Relaxed structures from a DFT study of HfCp2Cl2 adsorbed on Si(100)-(2×1), with one H on each dimer atom

They can include metastable forms and reference structures, such as a clean host or a free molecule. Learned potentials proposed many of the starting structures, and made any amorphous part.

A slab (C10Cl2H34HfSi56), relaxed in r2SCAN+rVV10 with the first 32 atoms held:
103
Lattice="10.8715 0 0 0 10.8715 0 0 0 31" pbc="T T F"
H 0.806 0.806 5.006
H 6.239 0.804 5
H 1.912 1.912 5.006
H 7.35 1.914 5
H 3.524 3.524 5.006
H 8.957 3.522 5
H 4.63 4.63 5.006
H 10.068 4.632 5
H 0.804 6.239 5
H 6.242 6.242 5.006
H 7.348 7.348 5.006
H 1.914 7.35 5
H 3.522 8.957 5
H 8.959 8.959 5.006
H 4.632 10.068 5
H 10.066 10.066 5.006
Si 0 0 5.928
Si 5.436 0 5.928
Si 2.718 2.718 5.928
Si 8.154 2.718 5.928
Si 0 5.436 5.928
Si 5.436 5.436 5.928
Si 2.718 8.154 5.928
Si 8.154 8.154 5.928
Si 4.077 1.359 7.287
Si 9.513 1.359 7.287
Si 1.359 4.077 7.287
Si 6.795 4.077 7.287
Si 4.077 6.795 7.287
Si 9.513 6.795 7.287
Si 1.359 9.513 7.287
Si 6.795 9.513 7.287
Si 8.13 0.022 8.644
Si 5.459 2.691 8.642
Si 10.851 2.74 8.645
Si 8.177 5.414 8.643
Si 2.696 5.458 8.643
Si 0.023 8.131 8.642
Si 5.413 8.178 8.645
Si 2.744 10.848 8.644
Si 1.365 1.36 9.919
Si 4.076 4.071 9.914
Si 6.797 6.798 9.92
Si 9.512 9.512 9.917
Si 6.789 1.352 10.085
Si 9.512 4.077 10.082
Si 1.362 6.798 10.08
Si 4.082 9.517 10.088
Si 2.726 2.713 11.24
Si 5.437 5.429 11.223
Si 8.153 8.16 11.241
Si 0.004 10.87 11.227
Si 5.434 0.001 11.504
Si 8.149 2.713 11.476
Si 0.004 5.439 11.477
Si 2.72 8.159 11.482
Si 9.588 1.283 12.71
Si 1.435 4.005 12.717
Si 6.714 4.143 12.716
Si 4.152 6.711 12.709
Si 9.446 6.872 12.72
Si 6.875 9.442 12.746
Si 1.285 9.593 12.726
Si 4 1.437 12.752
Si 2.189 0.523 13.948
Si 0.492 2.224 13.93
Si 3.223 4.932 13.938
Si 7.658 5.926 13.922
Si 5.957 7.619 13.912
Si 10.372 8.66 13.945
Si 8.677 10.371 13.946
Si 4.93 3.234 13.959
H 0.109 2.599 15.325
H 2.839 5.321 15.329
H 8.018 5.564 15.328
H 5.589 7.939 15.316
H 10.751 8.283 15.341
H 8.335 10.769 15.341
H 2.515 0.166 15.356
H 5.315 2.893 15.358
H 3.194 8.722 15.823
Cl 5.354 10.76 16.148
H 7.663 8.604 16.514
C 3.232 8.515 16.881
H 4.464 6.665 16.977
C 3.927 7.447 17.491
C 7.449 8.728 17.564
H 2.105 10.221 17.757
C 2.654 9.303 17.899
H 7.994 10.856 17.929
H 6.655 6.736 18.144
Hf 5.146 9.505 18.193
C 7.633 9.916 18.315
C 6.902 7.749 18.418
C 3.75 7.559 18.896
C 2.965 8.703 19.144
Cl 4.604 0.496 19.606
H 4.144 6.883 19.639
C 7.212 9.665 19.634
C 6.734 8.335 19.701
H 2.684 9.082 20.114
H 7.195 10.382 20.439
H 6.347 7.844 20.58

A slab (C10Cl2H34HfSi56), relaxed in r2SCAN+rVV10 with the first 32 atoms held:
103
Lattice="10.8715 0 0 0 10.8715 0 0 0 31" pbc="T T F"
H 0.806 0.806 5.006
H 6.239 0.804 5
H 1.912 1.912 5.006
H 7.35 1.914 5
H 3.524 3.524 5.006
H 8.957 3.522 5
H 4.63 4.63 5.006
H 10.068 4.632 5
H 0.804 6.239 5
H 6.242 6.242 5.006
H 7.348 7.348 5.006
H 1.914 7.35 5
H 3.522 8.957 5
H 8.959 8.959 5.006
H 4.632 10.068 5
H 10.066 10.066 5.006
Si 0 0 5.928
Si 5.436 0 5.928
Si 2.718 2.718 5.928
Si 8.154 2.718 5.928
Si 0 5.436 5.928
Si 5.436 5.436 5.928
Si 2.718 8.154 5.928
Si 8.154 8.154 5.928
Si 4.077 1.359 7.287
Si 9.513 1.359 7.287
Si 1.359 4.077 7.287
Si 6.795 4.077 7.287
Si 4.077 6.795 7.287
Si 9.513 6.795 7.287
Si 1.359 9.513 7.287
Si 6.795 9.513 7.287
Si 8.133 0.023 8.643
Si 5.459 2.696 8.642
Si 10.85 2.739 8.644
Si 8.176 5.413 8.644
Si 2.695 5.462 8.643
Si 0.027 8.13 8.643
Si 5.411 8.176 8.644
Si 2.741 10.846 8.644
Si 1.358 1.354 9.919
Si 4.078 4.081 9.915
Si 6.791 6.793 9.918
Si 9.519 9.514 9.915
Si 6.794 1.359 10.079
Si 9.515 4.079 10.082
Si 1.364 6.8 10.087
Si 4.071 9.506 10.087
Si 2.721 2.718 11.224
Si 5.43 5.439 11.241
Si 8.157 8.154 11.222
Si 0.005 10.864 11.242
Si 8.155 2.718 11.478
Si 0.005 5.44 11.481
Si 2.716 8.152 11.505
Si 5.433 10.869 11.474
Si 9.585 1.284 12.72
Si 4.003 1.433 12.712
Si 1.44 4.001 12.715
Si 6.721 4.149 12.72
Si 4.15 6.713 12.749
Si 9.439 6.875 12.717
Si 6.871 9.437 12.706
Si 1.282 9.587 12.753
Si 2.213 0.524 13.937
Si 0.505 2.217 13.93
Si 4.94 3.207 13.938
Si 3.234 4.901 13.947
Si 7.655 5.94 13.931
Si 5.961 7.646 13.927
Si 10.343 8.668 13.949
Si 8.645 10.372 13.935
H 2.608 0.205 15.335
H 0.133 2.596 15.328
H 5.316 2.828 15.334
H 8.029 5.57 15.332
H 5.631 8.05 15.319
H 8.258 10.746 15.33
H 2.849 5.219 15.352
H 10.667 8.285 15.355
Cl 2.724 8.082 16
H 4.712 6.188 17.002
H 1.055 10.628 17.037
Cl 4.879 10.708 17.305
H 6.511 8.116 17.456
C 4.82 6.754 17.914
C 1.364 10.253 18.001
H 0.415 8.241 18.058
Hf 3.509 8.911 18.105
C 5.766 7.766 18.152
C 1.028 8.987 18.541
H 2.655 1.009 18.778
C 2.204 0.04 18.919
C 3.978 6.661 19.05
H 3.148 5.981 19.169
C 5.531 8.294 19.448
C 1.671 8.859 19.787
H 6.081 9.1 19.909
C 4.443 7.596 20.01
C 2.422 10.046 20.017
H 1.611 8.007 20.445
H 3.028 10.259 20.884
H 4.028 7.759 20.992
